DFT results

Compound  Space group  Method  Remark  Magnetic moment [μB/atom]
SnLi  R-3  r²SCAN  -  0.0
Heusler GaTaCo2  -  GGA-PBE  -  0.5
VAg2LiS4  P-42m  r²SCAN  -  0.0
SnSe  Cmcm  GGA-PBE  -  0.0
TlBCl4  I-42m  r²SCAN  -  0.0
Al3GdC3  P63/mmc  r²SCAN  -  1.0
Cd3Sr  P63/mmc  r²SCAN  -  0.0
AlCa2Cl7  C2  r²SCAN  -  0.0
FeLi2Se2  Ibam  r2SCAN+rVV10  -  0.0
Cs8Mn5F24  P4/mmm  r2SCAN+U  -  0.1
Ga2IrEu  Cmcm  GGA-PBE  -  1.7
MoV5Si2  P42/mcm  GGA-PBE  -  0.0
barium magnesium tungstate  P-3m1  r2SCAN+U  -  0.0
orthorhombic Co2C  Pnnm  GGA-PBE  -  0.7
NiSiTe  R-3m  r2SCAN+rVV10  -  0.0
ZnFeGe2O6  C2/c  r2SCAN+U  -  0.0
Ni2TaZr3  Fmm2  GGA-PBE  -  0.0
ZnPtC6N6  Fm-3m  r²SCAN  -  0.0
LiGdAl4  F-43m  r²SCAN  -  0.0
RuYO4  P2/c  r²SCAN  -  0.0
Zr2I3Br  P21/m  r2SCAN+rVV10  -  0.0
In8Ag33Sm7  R3m  r²SCAN  4f moments left out  0.0
Zr2PdO5  Cmmm  r²SCAN  -  0.0
Rh2Sc2Ge  I4/mmm  r²SCAN  -  0.0
NiTcO3  R32  r2SCAN+U  -  0.0
Al2K2Sb2O7  P-3m1  r²SCAN  -  0.0
AlIn3N4  I-42m  r²SCAN  -  0.0
Na3ScIr2O9  C2/c  r²SCAN  -  0.0
NbMnBa2O6  I4/mmm  r2SCAN+rVV10  -  0.0
GaCoNa2O4  R-3m  r2SCAN+U  -  0.0
Rh3Ni3HfB3  P63mc  r²SCAN  -  0.0
Tl3Mg4Gd  Amm2  r²SCAN  -  0.0